First-principles data

Crystal, Space group, Case, Functional, Remark, Result
In2Si2O7, C2/m, "W substituting for Si, 16.7% W", DD-RSH-CAM, -, calculated maximum gap around the Fermi energy 3.744 eV; calculated E_LUMO − E_HOMO 2.066 eV; total magnetic moment per cell 2 μ_B; highest spin magnetic moment among all atomic sites 0.956 μ_B
triclinic ordered HgS0.1Se0.1Te0.8, "P1, No. 1", "P_Te (site 7 of 8), 1 out of 16", r2SCAN, -, ΔE_sub 0.99 eV
TiMoCu, P4/nmm, "(100) surface, 4.7 Å film", r²SCAN+D3(BJ), -, electron work function 3.78 eV
(11-20) trigonal Au2TlKTe2 surface, "P-3m1, No. 164", 11.6 Å thick film, PET-MAD-S 1.6 (machine-learned potential), -, γ_surf 0.22 J/m²
(1 1 0) tetragonal Ru5NbTi4 surface, "P4/mmm, No. 123", 8.7 Å thick film, BLYP, doubtful: it includes the strain energy of another functional's geometry, γ_surf 1.90 J/m²
orthorhombic Ti2NbHfO8, "Pmm2, No. 25", -, HSE06, -, electronic density of states near the Fermi level (within about 0.4 eV) 0.249 states/eV per atom
Ti2Se3, P21/m, "(010) surface, 5.3 Å film", PBEsol, -, γ_surf 0.85 J/m²
hexagonal Mg5Sr, "P6/mmm, No. 191", -, HSE06, -, electronic density of states near the Fermi level (within about 0.4 eV) 0.497 states/eV per atom
rhombohedral ZrLa2SrO6, "R3, No. 146", "neutral Sr_La (site 1 of 2), 70-atom host supercell, chemical potentials taken from the elemental phases", r2SCAN, -, ΔEf 4.07 eV
trigonal Sc2YS3, "P-3m1, No. 164", -, HSE06, -, electronic density of states near the Fermi level (within about 0.4 eV) 0.434 states/eV per atom
monoclinic BiAt, "C2/m, No. 12", "Se_Bi (3-fold site), 1 out of 12", HSE06+D3(BJ), doubtful: it includes the strain energy of another functional's geometry, ΔE_sub 0.18 eV
(1 0 0) monoclinic Sn4Au4Cu3In surface, "C2/m, No. 12", 19.9 Å thick film, HISS, -, calculated band gap Eg 0.00 eV
rhombohedral Hf2GeSb, "R3m, No. 160", "Pb_Sb, 1 out of 13", r2SCAN, -, a 3.909 angstrom; unit-cell parameter c 20.05 angstrom; ⟨d⟩ from the doped site to its 6 NNs 2.969 angstrom; change in average atomic volume 0.234 %
TaFePt14, P4/mmm, "neutral N interstitial, 32-atom cell", BEEF-vdW, -, electronic density of states near the Fermi level (within about 0.4 eV) 1.005 states/eV per atom; spin polarization ratio near the Fermi energy -5.20 %; total magnetic moment per cell 9.016 μ_B; highest spin magnetic moment among all atomic sites 3.222 μ_B
hexagonal In3Rh2Sc3, "P-62m, No. 189", "Ru_Rh, 1 out of 6", MS-PBEl, -, electronic density of states near the Fermi level (within about 0.4 eV) 0.619 states/eV per atom
tetragonal Mn2CuS4, "I41/amd, No. 141", "Ge_Mn, 1 out of 8", HSE06, -, electronic density of states near the Fermi level (within about 0.4 eV) 0.240 states/eV per atom; spin polarization ratio near the Fermi energy 99.28 %; total magnetic moment per cell 25 μ_B; highest spin magnetic moment among all atomic sites 4.152 μ_B
monoclinic SnZrCa2P3N, "Pm, No. 6", -, PBEsol, -, formation energy from the elements -0.85 eV atom⁻¹
perovskite calcium ruthenium trioxide, -, -, r²SCAN+rVV10, doubtful: it includes the strain energy of another functional's geometry, formation energy from the elements -2.13 eV atom⁻¹
tetragonal scandium oxide fluoride, "P41212, No. 92", "P_O, 1 out of 16", GAM, doubtful: it includes the strain energy of another functional's geometry, ΔE_sub 7.11 eV
orthorhombic ordered In0.5Al0.5P0.75As0.25, "Cmm2, No. 35", -, r2SCAN, -, a 8.084 angstrom; cell length b 8.120 angstrom; unit-cell parameter c 5.744 angstrom
InGa6P2As5, Imm2, "neutral Cu interstitial, 28-atom cell, from the pure elements", r2SCAN, -, ΔEf 2.22 eV
cubic PdK2H6, "Fm-3m, No. 225", -, WC, -, Hill-averaged shear modulus GH 9.03 GPa; polycrystalline Young's modulus (Hill) 22.91 GPa; elastic stiffness coefficient c11 28.29 GPa; elastic stiffness coefficient c12 10.65 GPa; elastic stiffness coefficient c44 9.17 GPa; VRH Poisson's ratio 0.269
hexagonal Al3Au7, "P63mc, No. 186", -, HSE06, -, electronic density of states near the Fermi level (within about 0.4 eV) 0.237 states/eV per atom
(1 1 0) tetragonal Al4ZnNi surface, "I41/amd, No. 141", 10.2 Å thick film, PBEsol, -, electron work function 4.52 eV